Calculated properties

1. hexagonal YCuGa (space group P-6m2): r2SCAN meta-GGA Y 4d contribution to N(EF) in states per eV per Y atom 0.78, Cu 3d contribution to N(EF) in states per eV per Cu atom 0.097, Ga 4s contribution to N(EF) in states per eV per Ga atom 0.016, Ga 4p contribution to N(EF) in states per eV per Ga atom 0.43
2. orthorhombic CaLaGa3 (space group Cmcm): r2SCAN meta-GGA Ca 3d contribution to N(EF) in states per eV per Ca atom 0.40, La 5d contribution to N(EF) in states per eV per La atom 0.86, La 4f contribution to N(EF) in states per eV per La atom 0.067, Ga 4s contribution to N(EF) in states per eV per Ga atom 0.012, Ga 4p contribution to N(EF) in states per eV per Ga atom 0.37